Compound	Symmetry	System	Theory	Result
Fe1 Ni1 Zn1	#107	-	r2SCAN meta-GGA	formation enthalpy -0.08 eV/atom
K4 Mn1 O4	#2	-	r2SCAN+U	NV (300 K) 6.3e+20 cm⁻³; VB1–VB2 splitting in the spin channel of the VBM 0.01 eV; energy distance to the opposite-spin VBM 1.59 eV
Mg1 Na1 P1	#129	-	HSE06 hybrid DFT	theoretical bandgap energy 2.57 eV
In2 Rh3 Sn1 Y3	#38	-	r2SCAN meta-GGA	density of states at the Fermi level with spin-orbit coupling 0.61 per eV per atom
In1 Zn3 Zr4	#123	-	r2SCAN meta-GGA	Fermi-level density of states 0.47 per eV per atom
FeRu3Al4	I4/mmm	99Ru Mössbauer spectrum	r2SCAN meta-GGA	average isomer shift relative to Ru metal -0.39 mm/s
MnCoNiAl	F-43m	-	r2SCAN meta-GGA	wavelength at the reflectance minimum 420 nm; R at the reflectance dip 36 %
B2 La3 N4	#71	-	r2SCAN meta-GGA	size of the N NMR quadrupolar coupling CQ 1.21 MHz; frequency of the uppermost N NQR line 1.06 MHz
Cs1 Pt1 Sn2	#63	-	r2SCAN meta-GGA	abs. cross section per particle volume (small sphere in water, 400–700 nm) 19 μm²/μm³; abs. cross section per particle volume (small sphere in water, 700–1350 nm) 6.0 μm²/μm³
O11 Te4 Y2	#15	-	r2SCAN meta-GGA	bulk modulus 62 GPa
Ag2 Cu2 Zn3	#12	-	r2SCAN meta-GGA	mean Bader atomic volume of copper 13.0 Å³; mean Bader atomic volume of silver 17.0 Å³; mean Bader atomic volume of zinc 12.9 Å³
As3 Gd1 Mn3 Na3 O15	#176	recoil-free γ-ray resonance absorption by gadolinium-155	r2SCAN meta-GGA	Gd isomer shift relative to the SmPd3 source 0.64 mm/s; nuclear quadrupole coupling constant of gadolinium 4.12 mm/s; Vzz(Gd) 9.36 ×10²¹ V/m²; asymmetry parameter of the electric field gradient at Gd 0.00